DFT results

## SnGe7 (space group P-4m2)
PET-OMat-S (machine-learned potential) results
formation energy per atom: 0.02 eV per atom

## Ir3Pt4Cu intermetallic (space group P4/mmm, no. 123)
optB88-vdW results
remark: doubtful: it includes the strain energy of another functional's geometry
formation energy per atom: 0.07 eV per atom

## ZrPtPb intermetallic (space group F-43m, no. 216)
vdW-DF3-opt2 results
formation energy per atom: -0.75 eV per atom

## zinc indium tin nitride (ZnIn2SnN4) (space group Pm, no. 6)
HSE06 results
formation energy per atom: 0.09 eV per atom

## MoZrN2 (space group P-6m2)
RPA@r2SCAN results
formation energy per atom: -0.89 eV per atom

## lead tin telluride (PbSnTe2) (space group P1, no. 1)
PET-OMat-S (machine-learned potential) results
remark: doubtful: it includes the strain energy of another functional's geometry
formation energy per atom: -0.31 eV per atom

## Pb6Cd2TeSSe6 (space group I4mm, no. 107)
SevenNet-0 (machine-learned potential) results
formation energy per atom: -0.51 eV per atom

## cadmium mercury zinc telluride (Cd2HgZnTe4) (space group Cm, no. 8)
PET-MAD-S 1.6 (machine-learned potential) results
formation energy per atom: -0.48 eV per atom